formula & space group & system & theory & remark & atomic RMSD from ideal lattice sites [Å] & maximum principal strain across cells, referenced to the volume-matched perfect crystal, with an uncertainty of up to 2 percentage points [%] \\
\hline
Ni2Si (nickel silicide) & Pnma, orthorhombic & Ni randomly substituted for Si, 12.0 per 100 lattice sites, or 36% of the Si sites, begun with parallel moments & GGA-PBEsol & a cell changed shape, which a film might not allow & 0.30 & 3.8 \\
Al3Sc & Pm-3m & randomly placed Ni atoms on Al sites, 2.9 per 100 lattice sites, or 4% of the Al sites & GGA-PBEsol & - & 0.06 & 0.3 \\
CoSi2 (cobalt silicide) & Fm-3m, cubic & Ga randomly substituted for Si, 2.9 per 100 lattice sites, or 4% of the Si sites & GGA-PBEsol & - & 0.03 & 0.3 \\
WC (tungsten carbide) & P-6m2, hexagonal & Ru randomly substituted for W, 2.9 per 100 lattice sites, or 6% of the W sites & GGA-PBEsol & - & 0.01 & 0.1 \\